{"compound": "monoclinic W2MoGe3Si3", "space_group": "No. 8", "system": "+1.5% uniaxial deformation along [001]", "method": "PBEsol", "a-axis length [angstrom]": 8.015, "b-axis lattice constant [angstrom]": 4.594, "c-axis lattice parameter [angstrom]": 8.102, "density ρ [g/cm³]": 9.891, "mean nearest-neighbour distance [angstrom]": 2.628, "d_min(W–first shell) [angstrom]": 2.628}